First-principles data

G₀W₀@r²SCAN run on Bi₂In₂Se₅ (P3̄m1) finished: G0W0/r2SCAN relative band narrowing at EF = -5 %, occupied bandwidth from G₀W₀ on top of r²SCAN = 7.14 eV, G_0W_0(r²SCAN) QP spectral weight Z at the Fermi energy = 0.72
G₀W₀@r²SCAN run on KHgZnF₆ (F4̄3m) finished: G0W0/r2SCAN relative band narrowing at EF = -1 %, occupied bandwidth from G₀W₀ on top of r²SCAN = 6.56 eV, G_0W_0(r²SCAN) QP spectral weight Z at the Fermi energy = 0.51
G₀W₀@r²SCAN run on Nb₃SiO₆F₆ (Im3̄m) finished: G0W0/r2SCAN relative band narrowing at EF = 3 %, occupied bandwidth from G₀W₀ on top of r²SCAN = 0.30 eV, G_0W_0(r²SCAN) QP spectral weight Z at the Fermi energy = 0.57
G₀W₀@r²SCAN run on NaSnS2 (Fd-3m) finished: G0W0/r2SCAN relative band narrowing at EF = -1 %, occupied bandwidth from G₀W₀ on top of r²SCAN = 1.12 eV, G_0W_0(r²SCAN) QP spectral weight Z at the Fermi energy = 0.63
G₀W₀@r²SCAN run on Ge₂Se₃ (R3̄m) finished: G0W0/r2SCAN relative band narrowing at EF = -1 %, occupied bandwidth from G₀W₀ on top of r²SCAN = 9.59 eV, G_0W_0(r²SCAN) QP spectral weight Z at the Fermi energy = 0.72
G₀W₀@r²SCAN run on In₃Br₄ (Pm3̄m) finished: G0W0/r2SCAN relative band narrowing at EF = -8 %, occupied bandwidth from G₀W₀ on top of r²SCAN = 6.46 eV, G_0W_0(r²SCAN) QP spectral weight Z at the Fermi energy = 0.66
G₀W₀@r²SCAN run on KSrHfWO₆ (F4̄3m) finished: G0W0/r2SCAN relative band narrowing at EF = 12 %, occupied bandwidth from G₀W₀ on top of r²SCAN = 0.53 eV, G_0W_0(r²SCAN) QP spectral weight Z at the Fermi energy = 0.59
G₀W₀@r²SCAN run on ZnInN2 (I-42d) finished: G0W0/r2SCAN relative band narrowing at EF = 7 %, occupied bandwidth from G₀W₀ on top of r²SCAN = 6.35 eV, G_0W_0(r²SCAN) QP spectral weight Z at the Fermi energy = 0.60
G₀W₀@r²SCAN run on KBaSnNb3O9 (P3m1) finished: G0W0/r2SCAN relative band narrowing at EF = 7 %, occupied bandwidth from G₀W₀ on top of r²SCAN = 0.74 eV, G_0W_0(r²SCAN) QP spectral weight Z at the Fermi energy = 0.62
G₀W₀@r²SCAN run on Sr₂AlGeO₆ (Fm3̄m) finished: G0W0/r2SCAN relative band narrowing at EF = 11 %, occupied bandwidth from G₀W₀ on top of r²SCAN = 7.63 eV, G_0W_0(r²SCAN) QP spectral weight Z at the Fermi energy = 0.48
G₀W₀@r²SCAN run on Hg₄Sb₂ONF₁₂ (F4̄3m) finished: G0W0/r2SCAN relative band narrowing at EF = -9 %, occupied bandwidth from G₀W₀ on top of r²SCAN = 1.99 eV, G_0W_0(r²SCAN) QP spectral weight Z at the Fermi energy = 0.62
G₀W₀@r²SCAN run on SrCaAlGeO₆ (F4̄3m) finished: G0W0/r2SCAN relative band narrowing at EF = 12 %, occupied bandwidth from G₀W₀ on top of r²SCAN = 7.31 eV, G_0W_0(r²SCAN) QP spectral weight Z at the Fermi energy = 0.49
G₀W₀@r²SCAN run on In₅F₁₂ (Im3̄) finished: G0W0/r2SCAN relative band narrowing at EF = -13 %, occupied bandwidth from G₀W₀ on top of r²SCAN = 0.99 eV, G_0W_0(r²SCAN) QP spectral weight Z at the Fermi energy = 0.59
G₀W₀@r²SCAN run on Ba2Ti3Nb5O12 (P4mm) finished: G0W0/r2SCAN relative band narrowing at EF = -8 %, occupied bandwidth from G₀W₀ on top of r²SCAN = 9.09 eV, G_0W_0(r²SCAN) QP spectral weight Z at the Fermi energy = 0.64
G₀W₀@r²SCAN run on AlGe₃O₈ (Cmmm) finished: G0W0/r2SCAN relative band narrowing at EF = 1 %, occupied bandwidth from G₀W₀ on top of r²SCAN = 10.50 eV, G_0W_0(r²SCAN) QP spectral weight Z at the Fermi energy = 0.43
G₀W₀@r²SCAN run on KBaHfWO₆ (F4̄3m) finished: G0W0/r2SCAN relative band narrowing at EF = 8 %, occupied bandwidth from G₀W₀ on top of r²SCAN = 0.54 eV, G_0W_0(r²SCAN) QP spectral weight Z at the Fermi energy = 0.60
G₀W₀@r²SCAN run on KBa3Ti2Ta2O12 (P-4m2) finished: G0W0/r2SCAN relative band narrowing at EF = 9 %, occupied bandwidth from G₀W₀ on top of r²SCAN = 0.31 eV, G_0W_0(r²SCAN) QP spectral weight Z at the Fermi energy = 0.55
G₀W₀@r²SCAN run on TlSnO₃ (Pm3̄m) finished: G0W0/r2SCAN relative band narrowing at EF = 3 %, occupied bandwidth from G₀W₀ on top of r²SCAN = 9.91 eV, G_0W_0(r²SCAN) QP spectral weight Z at the Fermi energy = 0.57
G₀W₀@r²SCAN run on Tl₂TaNb₂S₆ (R32) finished: G0W0/r2SCAN relative band narrowing at EF = -3 %, occupied bandwidth from G₀W₀ on top of r²SCAN = 8.66 eV, G_0W_0(r²SCAN) QP spectral weight Z at the Fermi energy = 0.64
G₀W₀@r²SCAN run on InAs₂O₆ (P3̄1m) finished: G0W0/r2SCAN relative band narrowing at EF = -6 %, occupied bandwidth from G₀W₀ on top of r²SCAN = 3.45 eV, G_0W_0(r²SCAN) QP spectral weight Z at the Fermi energy = 0.62
G₀W₀@r²SCAN run on NaBa3Hf2Nb2O12 (P-4m2) finished: G0W0/r2SCAN relative band narrowing at EF = 9 %, occupied bandwidth from G₀W₀ on top of r²SCAN = 0.32 eV, G_0W_0(r²SCAN) QP spectral weight Z at the Fermi energy = 0.58
G₀W₀@r²SCAN run on ZnGa₅O₈ (F4̄3m) finished: G0W0/r2SCAN relative band narrowing at EF = -7 %, occupied bandwidth from G₀W₀ on top of r²SCAN = 2.79 eV, G_0W_0(r²SCAN) QP spectral weight Z at the Fermi energy = 0.64
G₀W₀@r²SCAN run on SnF₃ (R3̄c) finished: G0W0/r2SCAN relative band narrowing at EF = 1 %, occupied bandwidth from G₀W₀ on top of r²SCAN = 3.46 eV, G_0W_0(r²SCAN) QP spectral weight Z at the Fermi energy = 0.59
G₀W₀@r²SCAN run on SnNb₆Se₈ (P3̄) finished: G0W0/r2SCAN relative band narrowing at EF = 1 %, occupied bandwidth from G₀W₀ on top of r²SCAN = 8.71 eV, G_0W_0(r²SCAN) QP spectral weight Z at the Fermi energy = 0.69